Calculated properties

We ran GLLB-SC on AlAs6Ga5 (space group P3m1, no. 156) (+2.4% isotropic strain within the (0001) plane) and found that its theoretical band-gap energy is 0.63 eV. When Ca2GeO6Ti (space group R3, no. 146) is calculated with PBEsol+U, the theoretical band-gap energy is 3.34 eV. We ran HSE06@PBE on LiRb5Se3 (space group P-62m, no. 189) (at 2 GPa) and found that its theoretical band-gap energy is 2.20 eV. When GeSi6Sn (space group P-42m, no. 111) (uniaxial strain ∥ [110]: +2.25%, transverse dimensions constant) is calculated with HSE06@PBE, the theoretical band-gap energy is 0.64 eV. When Cl2CsNa (space group R-3m, no. 166) is calculated with GW (G₀W₀@PBE), the theoretical band-gap energy is 7.18 eV. When GeO8Si3 (space group P312, no. 149) (38% unlike-species pairs, P312 ordering) is calculated with PBE+D3, the theoretical band-gap energy is 4.43 eV. When HfS4W (space group P-6m2, no. 187) (in the unit cell of WVS4) is calculated with PBE+D3(BJ), the theoretical band-gap energy is 0.00 eV. When MoSi6W2 (space group C222, no. 21) (uniaxial strain ∥ [001]: -1%) is calculated with r2SCAN+rVV10, the theoretical band-gap energy is 0.00 eV. We ran PBE0@PBE on BaHf2O6Sr (space group P4/mmm, no. 123) and found that its theoretical band-gap energy is 6.14 eV. We ran HSE06@PBE on GaIn2P3 (space group Imm2, no. 44) (uniaxial strain ∥ [010]: +0.8%) and found that its theoretical band-gap energy is 1.58 eV. When SSb2SeTe (space group R3m, no. 160) (-0.75% isotropic strain within the (0001) plane) is calculated with PBE+D3, the theoretical band-gap energy is 0.54 eV. We ran PBE+D3(BJ) on CdZnS2 (space group Pm) and found that its theoretical band-gap energy is 1.38 eV. We ran HSE03 on O4SiSn (space group Cmmm, no. 65) and found that its theoretical band-gap energy is 3.73 eV. When HfSi4TiV2 (space group Pm, no. 6) (+1.5% [100]/[010] shear strain) is calculated with r2SCAN+rVV10, the theoretical band-gap energy is 0.00 eV. We ran HSE06@PBE on Cd3S2Se (space group P3m1, no. 156) (uniaxial strain ∥ [0001]: -1%) and found that its theoretical band-gap energy is 1.51 eV. When In2AlGaSe6 (space group P1) (on the lattice of In2AlGaS6) is calculated with PBE0@PBE, the theoretical band-gap energy is 2.21 eV. We ran HSE on a freestanding sheet of Ga2Li3S6Sc (in the unit cell of Li3AlGa2S6) and found that its theoretical band-gap energy is 3.89 eV. We ran GGA-PBEsol on CaCl2 (space group Fm-3m, no. 225) and found that its theoretical band-gap energy is 4.71 eV. When CaCl2 (Pnnm) is measured, the band gap is 10.5 eV (single crystal, XPS and quantum yield). We ran GGA-PBE on Ta3Si3C5 (space group Cm) and found that its theoretical band-gap energy is 0.00 eV. We ran GGA-PBE on In2N3Y (space group Immm, no. 71) and found that its theoretical band-gap energy is 0.19 eV. When Hg2MgO4Pb (space group Pmmm, no. 47) (at 3 GPa) is calculated with WC, the theoretical band-gap energy is 0.00 eV. We ran r²SCAN on LuO3Y (space group R-3c, no. 167) and found that its theoretical band-gap energy is 3.70 eV. We ran GGA-PBE on tetragonal O4V2Zn and found that its theoretical band-gap energy is 0.00 eV. We ran RPBE on NiRuSi2 (space group P21, no. 4) (uniaxial strain ∥ [001]: -3%) and found that its theoretical band-gap energy is 0.00 eV. We ran GGA-PBEsol on Ge3Si3N8 (space group Cc) (+1.5% shear strain between [010] and [001]) and found that its theoretical band-gap energy is 3.32 eV. We ran PBEsol0 on Cd2Cl3P3Ti2 (space group C2/m, no. 12) and found that its theoretical band-gap energy is 1.50 eV. We ran HSE06@PBE on LaO3Y (space group P-3m1, no. 164) (+0.8% isotropic strain within the (0001) plane) and found that its theoretical band-gap energy is 5.64 eV. When Na3Li2F5 (space group I4/mmm) is calculated with HSE, the theoretical band-gap energy is 8.73 eV. When a sheet of CdCl2 is calculated with HSE, the theoretical band-gap energy is 5.05 eV. We ran r2SCAN+rVV10 on C2MoReTe2 (space group P2/m, no. 10) and found that its theoretical band-gap energy is 0.00 eV. We ran GW (G₀W₀@LDA) on AlAsIn2P2 (space group P3m1, no. 156) (at 6 GPa) and found that its theoretical band-gap energy is 1.12 eV. When HfC (space group P63mc) is calculated with PBE0@PBE, the theoretical band-gap energy is 2.15 eV.